Computed values

## ordered In0.75Al0.25As0.5Sb0.5 (P3m1), +2% axial strain in the [0001] direction
GAM results
softest optical mode frequency at q = 0 (negative if unstable): 33.48 1/cm

## AsP5 (Cm)
MACE-MPA-0+D3(BJ) (machine-learned potential) results
average volume per atom: 19.1 A^3/atom